We ran r2SCAN+SOC on orthorhombic Ba3Rh3Cu2IrSn6 [F222, #22] and found that its near-Fermi-level density of states (DOS, window half-width ≈ 0.4 eV) is 0.571 states/eV per atom.
We ran r²SCAN on the Pd_Ag defect (8-fold site) in triclinic Mg3Ag3Zn2 [P-1, #2] (1-in-12 replacement) and found that its near-Fermi-level density of states (DOS, window half-width ≈ 0.4 eV) is 0.255 states/eV per atom.
We ran HSE on the (110) surface of LiMgPtSb [F-43m] (6.9 Å film) and found that its calculated bandgap is 0.00 eV.
When the Sc_Hf defect (3-fold site) in rhombohedral Cr2Hf2C3 [R3m, #160] (x_Sc = 12.5%) is calculated with GGA-PBEsol (remark: doubtful: the result may have an error that comes from the set-up or the analysis), the spin polarization near E_F is -24.66 % and the net spin magnetization integrated over the cell is 0.438 μ_B.
We ran r²SCAN on N substituting for C (next to 3 Ta and 3 V) in TaVCrC2 [R3m] (1 in 14) and found that its substitution energy E_sub is -0.84 eV.
We ran GGA-PBEsol on the In_Sb defect (next to 3 Cr and 3 Fe) in trigonal CrFe3Sb4 [P-3m1, #164] (1-in-16 replacement) and found that its near-Fermi-level density of states (DOS, window half-width ≈ 0.4 eV) is 0.992 states/eV per atom, its spin polarization near E_F is -22.52 %, its net spin magnetization integrated over the cell is 21.92 μ_B and its maximum local spin moment is 2.604 μ_B.
We ran MACE-MPA-0 (machine-learned potential) on rhombohedral SrPtAl2 [R-3m, #166] (remark: without LO-TO splitting) and found that its highest optical phonon frequency at Γ is 334 cm⁻¹.
When the Ge_In defect (site 2 of 2) in tetragonal In3Al2As5 [I-4m2, #119] (1-in-9 replacement) is calculated with GGA-PBEsol (remark: doubtful: it relaxed to a cell whose proportions differ from the given one's by over 8%), the calculated width of the largest electronic gap close to E_F is 0.213 eV and the calculated HOMO-LUMO energy gap ΔE_HL is 0.000 eV.
When an orthorhombic MgZrRh(0 0 1) slab [Pnma, #62] (12.2 Å thick film) is calculated with HSE (remark: doubtful: it includes the strain energy of another functional's geometry), the surface energy σ is 1.91 J/m².
When orthorhombic Hg4ZnSe4Te [Imm2, #44] is calculated with GGA-PBEsol (remark: without LO-TO splitting), the highest optical phonon frequency at Γ is 189 cm⁻¹.
We ran vdW-DF2 on a neutral Ge-on-Si antisite (next to 3 Ge, 2 Si, 2 V and 3 W) in VWGeSi3 [Amm2] (36-atom cell, from the pure elements) (remark: doubtful: it includes the strain energy of another functional's geometry) and found that its formation energy is 0.82 eV.
When a tetragonal V5Al3(1 0 0) slab [I-4m2, #119] (5.5 Å thick film) is calculated with HSE, the E_vac − E_F is 4.53 eV.
When a rhombohedral MgHg4Te5(0 1 0) slab [R3m, #160] (4.6 Å thick film) is calculated with HISS, the IP is 5.82 eV.
We ran GGA-PBEsol on EuPd3 [Pm-3m] and found that its near-Fermi-level density of states (DOS, window half-width ≈ 0.2 eV) is 2.783 states/eV per atom, its Fermi-surface average of v_F is 0.978 10⁵ m/s, its spin polarization near E_F is 79.27 % and its maximum local spin moment is 6.432 μ_B.
We ran GGA-PBEsol on NbReS2Te2 [Imm2] and found that its near-Fermi-level density of states (DOS, window half-width ≈ 0.4 eV) is 0.536 states/eV per atom.
We ran GGA-PBEsol on As substituting for Ge in Si4C3Ge [Amm2] (1 in 4) and found that its near-Fermi-level density of states (DOS, window half-width ≈ 0.4 eV) is 0.108 states/eV per atom.
When a tetragonal CuBO2(1 1 0) slab [I-42d, #122] (12.2 Å thick film) is calculated with HISS (remark: doubtful: it includes the strain energy of another functional's geometry), the surface energy σ is 0.51 J/m².
When a neutral N interstitial in CaScGa [P4/nmm] (24-atom cell) is calculated with GGA-PBEsol, the near-Fermi-level density of states (DOS, window half-width ≈ 0.4 eV) is 0.687 states/eV per atom.
We ran optB86b-vdW on tetragonal Sr2MgCu3As4 [P-4m2, #115] and found that its near-Fermi-level density of states (DOS, window half-width ≈ 0.4 eV) is 0.176 states/eV per atom.
We ran rMS-RPBEl on monoclinic Ba4Se2IBr [P2/m, #10] and found that its near-Fermi-level density of states (DOS, window half-width ≈ 0.4 eV) is 0.450 states/eV per atom.
We ran vdW-DF-C09 on tetragonal Ir3Ni [P4/mmm, #123] and found that its near-Fermi-level density of states (DOS, window half-width ≈ 0.4 eV) is 1.177 states/eV per atom.
When Pd substituting for Ta in θ-TaN [P-6m2] (25% Pd) is calculated with r2SCAN+rVV10, the near-Fermi-level density of states (DOS, window half-width ≈ 0.4 eV) is 0.305 states/eV per atom.
We ran r²SCAN on tetragonal Fe2AgAl3 [P4/mmm, #123] and found that its near-Fermi-level density of states (DOS, window half-width ≈ 0.2 eV) is 0.693 states/eV per atom, its spin polarization near E_F is -67.45 % and its maximum local spin moment is 0.599 μ_B.
We ran r2SCAN+rVV10 on the neutral V_Pt defect (site 2 of 5) in tetragonal NbMnPt14 [P4/mmm, #123] (32 atoms per supercell, pure elements as reference) (remark: doubtful: it includes the strain energy of another functional's geometry) and found that its formation energy is 1.17 eV.
We ran r2SCAN+rVV10 on the In_Zn defect in cubic Cs2MnZnF6 [Fm-3m, #225] (1-in-4 replacement) (remark: doubtful: the run may have ended in a false, metastable or unconverged electronic or spin state) and found that its calculated width of the largest electronic gap close to E_F is 1.348 eV and its calculated HOMO-LUMO energy gap ΔE_HL is 0.174 eV.
We ran DFT-LDA on tetragonal Sc3HfCu2 [P4/mmm, #123] and found that its near-Fermi-level density of states (DOS, window half-width ≈ 0.4 eV) is 1.047 states/eV per atom.
When rhombohedral Al5P2Sb3 [R3m, #160] is calculated with rMS-RPBEl (remark: doubtful: it includes the strain energy of another functional's geometry), the E_form is -0.28 eV atom⁻¹.
We ran HSE on an orthorhombic PbFe2SnO6(1 1 0) slab [Pmn21, #31] (8.9 Å thick film) (remark: not the ground state; doubtful: it includes the strain energy of another functional's geometry) and found that its surface energy σ is 0.87 J/m².
When tetragonal BaPd2InAl [P4/nmm, #129] is calculated with PET-OMAD-S (machine-learned potential) (remark: without LO-TO splitting), the highest optical phonon frequency at Γ is 263 cm⁻¹.
When the Nb_Mo defect (8-fold site) in tetragonal V4Mo3Co [P4/mmm, #123] (1-in-12 replacement) is calculated with PET-OMat-S (machine-learned potential), the substitution energy E_sub is 0.39 eV.
When the Pb_Bi defect in monoclinic ScTl2BiS4 [P2/m, #10] (1-in-4 replacement) is calculated with DFT-LDA (remark: doubtful: it includes the strain energy of another functional's geometry), the substitution energy E_sub is 0.23 eV.
We ran r2SCAN+D4 on La3LuO6 [R-3] and found that its calculated width of the largest electronic gap close to E_F is 4.154 eV and its calculated HOMO-LUMO energy gap ΔE_HL is 4.154 eV.